DFT results

| Formula | Case | Functional | Remark | Zn 2p core-level binding energy shift relative to the Zn average in the defect-free film [eV] |
|---|---|---|---|---|
| amorphous oxide with a metal composition of In:Ga:Zn = 1:1:2 | Zn atom (neighbours O at 1.88, 1.88 and 1.97 Å; nearest metal Zn at 2.84 Å; 2.76 Å from the defect) at an O vacancy (charge +2; the missing O was bonded to 1 In and 3 Zn; nearest metals In at 2.1 Å, Zn at 2.3 Å, Zn at 2.5 Å, Zn at 2.8 Å and Ga at 3.4 Å) | HSE06 ΔSCF on r²SCAN geometries | not checked against measurements; a learned potential made the glass; without the cell's charged background, about 0.2 eV higher per unit of positive charge | 0.74 |
| underdense amorphous InGaZnO4 of density 4.75 g/cm³ | Zn atom (neighbours O at 1.83, 1.90 and 2.06 Å; nearest metal In at 2.86 Å), defect-free, quenched sample 6 | LAK ΔSCF on r²SCAN geometries | not checked against measurements; a learned potential made the glass | 0.52 |
| amorphous oxide with a metal composition of In:Ga:Zn = 2:2:1 | Zn atom (neighbours O at 1.91, 1.95, 1.96 and 2.07 Å; nearest metal Zn at 2.96 Å), defect-free, quenched sample 8 | LAK ΔSCF on r²SCAN geometries | not checked against measurements; a learned potential made the glass | 0.09 |
| indium zinc oxide (amorphous, 2 In per 1 Zn) | Zn atom (neighbours O at 2.01, 2.03, 2.12 and 2.25 Å; H at 1.71 Å; nearest metal Zn at 2.88 Å; 1.71 Å from the defect) at an O vacancy holding two H (charge 0; as two H on metals; the missing O was bonded to 2 In and 2 Zn; nearest metals In at 2.1 Å, Zn at 2.2 Å, Zn at 2.3 Å, In at 2.3 Å and Zn at 3.3 Å) | LAK ΔSCF on r²SCAN geometries | not checked against measurements; a learned potential made the glass | 0.05 |